DFT results

Within DFT (LDA), Ti3GaC [Cmcm] (remark: doubtful: it includes the strain energy of another functional's geometry) is found to have a formation energy from the elements of -0.72 eV atom⁻¹. Within GFN1-xTB (tight binding), monoclinic ordered Ge₀.₆₂₅Si₀.₃₇₅ [Cm, monoclinic] (+2% equibiaxial strain in (010), other strain components zero) is found to have a strain energy of 9.604 meV per atom and an average in-plane stress (σ_xx + σ_yy)/2 (tensile > 0) of 3.093 GPa. Within DFT-r2SCAN, monoclinic HgZn₂AsI₃ [Pm, monoclinic] is found to have a formation energy from the elements of -0.55 eV atom⁻¹. Within DFT-HSE06, rhombohedral ordered Sc₀.₂₅In₀.₅Al₀.₂₅N [R3m, rhombohedral] ((0001) biaxial strain, ε = -1%) is found to have a theoretical minimum vertical band gap of 2.890 eV.